DFT results

[r2SCAN] triclinic La3(BO3)S3 (space group P-1): effective mass of holes in a direction inclined at 9° to [101] = 0.68 m_0, m* of holes at 25° from the a-axis = 1.7 m_0, hole mass mh at 9° off the b-axis = 4.0 m_0
[r2SCAN] tetragonal Na4IrO4 (space group I4/m): m* of holes parallel to the (001) plane = 4.7 m_0, hole effective mass along c = 41 m_0
[r2SCAN+U] triclinic MgAl2VO6 (space group P1): hole effective mass at 17° from the normal to the ac plane = 8.4 m_0, effective mass of holes in a direction inclined at 6° to [101] = 12 m_0, effective mass of holes in a direction inclined at 16° to [11−1] = 43 m_0
[r2SCAN] KLiSiAs2 (space group C2/m): mh* along b = 0.27 m_0, m*h,a = 1.1 m_0
[r2SCAN+rVV10] triclinic C7H6N4S (space group P-1): hole effective mass at 18° from the c* axis = 2.9 m_0, effective mass of holes in a direction inclined at 9° to [1−10] = 5.8 m_0, m* of holes at 29° from the a-axis = 30 m_0
[r2SCAN+U] monoclinic YCrSnO6 (space group Cc): mh* along b = 2.2 m_0, m* of holes at 21° from the a-axis = 3.5 m_0, effective mass of holes in a direction inclined at 7° to [101] = 7.6 m_0
[r2SCAN+U] rhombohedral MgFeTi(PO4)3 (space group R3c): m* of holes parallel to the (001) plane = 1.9 m_0, hole effective mass along c = 14 m_0
[r2SCAN+U+rVV10] monoclinic Fe2RhCl8 (space group Cm): hole effective mass at 6° from the c* axis = 4.3 m_0, m* of holes at 6° from the a-axis = 47 m_0
[r2SCAN] orthorhombic lithium lutetium silicate (LiLuSiO4) (space group Pnma): mh* along b = 1.7 m_0, m*h,a = 4.1 m_0, hole effective mass along c = 4.6 m_0
[r2SCAN] orthorhombic Bi3TaO7 (space group C222_1): m*h,a = 1.6 m_0, mh* along b = 2.6 m_0, hole effective mass along c = 5.1 m_0
[r2SCAN+rVV10] monoclinic C10H18N2O3 (space group P2_1): mh* along b = 3.3 m_0, effective mass of holes in a direction inclined at 9° to [10−1] = 25 m_0
[r2SCAN] monoclinic BaCu(SeO3)2 (space group C2/c): mh* along b = 36 m_0, m* of holes at 5° from the a-axis = 38 m_0
[r2SCAN+rVV10] triclinic C12H16Cl4N2O6Pd (space group P-1): m* of holes at 2° from the a-axis = 49 m_0
[r2SCAN+rVV10] trigonal RbPbAs (space group P3m1): m* of holes parallel to the (001) plane = 0.60 m_0, hole effective mass along c = 0.32 m_0
[r2SCAN] orthorhombic CuPtSbS3 (space group P2_12_12_1): hole effective mass along c = 1.1 m_0, m*h,a = 1.1 m_0, mh* along b = 1.1 m_0
[r2SCAN] orthorhombic Rb2YF5 (space group Pnma): mh* along b = 12 m_0, hole effective mass along c = 15 m_0, m*h,a = 28 m_0
[r2SCAN+U+rVV10] triclinic Tl3MoBr2Cl6 (space group P-1): hole effective mass at 2° from the c axis = 0.91 m_0, valence-band hole effective mass at an angle of 3° to the reciprocal axis a* = 28 m_0
[r2SCAN+rVV10] triclinic C13H10FNO (space group P-1): valence-band hole effective mass at an angle of 15° to the reciprocal axis a* = 5.9 m_0, effective mass of holes in a direction inclined at 13° to [1−11] = 8.5 m_0, hole mass mh at 7° off the b-axis = 49 m_0
[r2SCAN] monoclinic KCu3F8 (space group C2/m): mh* along b = 4.2 m_0, effective mass of holes in a direction inclined at 21° to [10−1] = 10 m_0, effective mass of holes in a direction inclined at 11° to [101] = 29 m_0
[r2SCAN+rVV10] rhombohedral ordered Hg0.5Cd0.5Cl (space group R-3m): m* of holes parallel to the (001) plane = 0.64 m_0, hole effective mass along c = 13 m_0
[r2SCAN] CsK2Ho(PO4)2 (space group P-3m1): m* of holes parallel to the (001) plane = 7.2 m_0, hole effective mass along c = 4.2 m_0
[r2SCAN] orthorhombic Na4Au2BiP (space group Amm2): m*h,a = 0.14 m_0, hole effective mass along c = 1.4 m_0, mh* along b = 1.6 m_0
[r2SCAN] B-type aluminum metaphosphate (space group P2_1/c): hole effective mass at 9° from the c axis = 6.9 m_0, valence-band hole effective mass at an angle of 9° to the reciprocal axis a* = 12 m_0, mh* along b = 17 m_0
[r2SCAN] rhombohedral Ba7Zr(BO3)6 (space group R-3): m* of holes parallel to the (001) plane = 9.0 m_0, hole effective mass along c = 5.3 m_0
[r2SCAN+rVV10] monoclinic Rb3La2SmS6 (space group C2/m): m*h,a = 0.97 m_0, mh* along b = 0.98 m_0, effective hole mass along the ab-plane normal = 4.1 m_0
[r2SCAN] orthorhombic BaSr2ZnO4 (space group Cmcm): m*h,a = 3.3 m_0, mh* along b = 9.0 m_0, hole effective mass along c = 9.9 m_0
[r2SCAN+rVV10] triclinic C15H12Cl2O2 (space group P-1): hole mass mh at 4° off the b-axis = 1.4 m_0, hole effective mass at 17° from the c* axis = 2.4 m_0, valence-band hole effective mass at an angle of 22° to the reciprocal axis a* = 36 m_0
[r2SCAN] rhombohedral KTl2Rh3F12 (space group R-3m): m* of holes parallel to the (001) plane = 6.0 m_0, hole effective mass along c = 36 m_0
[r2SCAN+rVV10] Rb2NaTlCl6 (space group P21/c): hole effective mass at 15° from the c* axis = 5.5 m_0, m* of holes at 15° from the a-axis = 7.3 m_0, mh* along b = 7.7 m_0
[r2SCAN+rVV10] hexagonal zirconium tribromide (ZrBr3) (space group P6_3/mcm): m* of holes parallel to the (001) plane = 19 m_0, hole effective mass along c = 0.053 m_0
[r2SCAN] monoclinic Ca3P4O13 (space group C2/c): m* of holes at 17° from the a-axis = 9.0 m_0, hole effective mass at 17° from the c* axis = 12 m_0, mh* along b = 25 m_0
[r2SCAN] trigonal silver hexafluorotantalate (AgTaF6) (space group P-31c): m* of holes parallel to the (001) plane = 13 m_0, hole effective mass along c = 6.5 m_0